DFT results

r2SCAN+rVV10 gives TaRbOCl4 [C2, monoclinic] (remark: without LO-TO splitting) a highest zone-center phonon frequency of 601 cm⁻¹.

r2SCAN predicts that alpha-LiAlO2 [R-3m] (remark: without LO-TO splitting) has a highest zone-center phonon frequency of 731 cm⁻¹.